Task: estimate the r2SCAN+rVV10 result for Tl5AsS4 (C2/m, No. 12).
Answer: volume 27 Å^3/atom

Task: estimate the r2SCAN result for Cd2UO5 (C2/c).
Answer: bulk modulus K 113 GPa

Task: estimate the r2SCAN+rVV10 shifted to the HSE06 gap result for C12H15N5O3 (P-1, No. 2).
Answer: n_∞ 1.76, ion-clamped dielectric constant 3.08, real part of the complex refractive index at 589 nm 1.81, Δn(λ → ∞) 0.456, birefringence value (Δn) at λ = 589 nm 0.531 and V-number 19

Task: estimate the r2SCAN result for La2Ni (C2/m, No. 12).
Answer: zz component of the Ni electric-field-gradient tensor in its principal axis system 2.92 ×10²¹ V/m², asymmetry parameter of the electric field gradient at Ni 0.72, Ni quadrupolar coupling magnitude 11.5 MHz and highest ν_NQR(Ni) 6.20 MHz

Task: estimate the HSE06 result for C5H12ClGaO (P2_1/c, No. 14).
Answer: calculated VBM–CBM gap 6.3 eV

Q: What does r2SCAN+U+rVV10 give for CsCrCl3 (C2/c, No. 15)?
A: The n(Cs 5p) per atom summed over filled states is 6.0, the barycentre of the filled part of the Cs 5p band referenced to the valence band edge E_v is -8.15 eV, the n(Cr 3d) per atom summed over filled states is 4.6, the barycentre of the filled part of the Cr 3d band referenced to the valence band edge E_v is -2.08 eV, the n(Cl 3p) per atom summed over filled states is 5.6 and the barycentre of the filled part of the Cl 3p band referenced to the valence band edge E_v is -3.73 eV.

Q: What does r2SCAN+U+rVV10 give for Cs3Fe2I8 (C2/m)?
A: The volume is 46 Å^3/atom.

Task: estimate the r2SCAN result for the 193Ir Mössbauer spectrum of Co3Ir (P6_3/mmc, No. 194).
Answer: Ir isomer shift δ (vs. Ir metal) 0.65 mm/s

Q: What does r2SCAN give for La4Zn2InAl (R-3m)?
A: The spectral width of the indefinite-permittivity range is 0.00 eV and the average interband contribution to Im(ε) in the 800–2500 nm range is 39.

Task: estimate the r2SCAN result for Hf4Sn2CN (P-3m1, No. 164).
Answer: σ_abs/V for a small spherical nanoparticle in water at λ = 400–700 nm 15 μm²/μm³ and σ_abs/V for a small spherical nanoparticle in water at λ = 700–1350 nm 6.3 μm²/μm³

Q: What does r2SCAN give for BaGd2Sc2O7 (P4_2/mnm, No. 136)?
A: The n(Sc 3d) per atom summed over filled states is 1.3, the barycentre of the filled part of the Sc 3d band referenced to the valence band edge E_v is -2.22 eV, the n(O 2p) per atom summed over filled states is 5.0 and the barycentre of the filled part of the O 2p band referenced to the valence band edge E_v is -1.59 eV.

Q: What does HSE06 give for K4AgNp3O12 (Im-3m, No. 229)?
A: The calculated VBM–CBM gap is 2.4 eV.